DFT results

Crystal; Symmetry; Theory; Frequency of the lowest Γ-point optical mode (negative values denote imaginary frequencies) [cm⁻¹]
Ni2AgSn4; R-3m; PET-OMat-S (machine-learned potential); 60.09
Ti3Bi; I4/mcm; PET-OMAD-S (machine-learned potential); 61.04
YScZnIn; F-43m; PET-OMat-S (machine-learned potential); 117.8
SrCaMgP2; Cmc21; PET-OMAD-S (machine-learned potential); 89.84